Computed values

adsorbate-free amorphous Al2O3, top Al atom (originally bonded to 3 O) carrying 3 CF3COO (the surface has 3 H on its O atoms), 1.11 nm² surface cell
functional: r2SCAN+rVV10
remark: crowded by its periodic images; one patch of a glass that a learned potential made
Bader charge q of the aluminum atom: 2.61 e
net Bader charge of all ligands: -2.69 e
Al atom outward displacement: 0.86 Å
minimum bond length of the Al atom to the surface: 1.86 Å
no. of Al-surface bonds left: 3

Al substituting for Ti in a TiN(001)/monoclinic HfO2(010)/TiN(001) stack carrying 7.5 extra O atoms per nm², site in the electrode's interface layer (interface 1), CN(N) = 5, CN(O) = 1, 9.4×10¹³ cm⁻²
functional: HSE06
remark: one site in one model
charge state of the Al atom by Bader charge partitioning: 2.52 e

amorphous form of AlF3, top Al atom (originally bonded to 5 F) carrying 3 C2H5 (the surface has 3 F fewer), 1.39 nm² surface cell
functional: r2SCAN+rVV10
remark: a state may be metastable; one site of one small amorphous model
Bader charge q of the aluminum atom: 2.41 e
net Bader charge of all ligands: -2.23 e
Al atom outward displacement: 0.44 Å
minimum bond length of the Al atom to the surface: 1.81 Å
no. of Al-surface bonds left: 1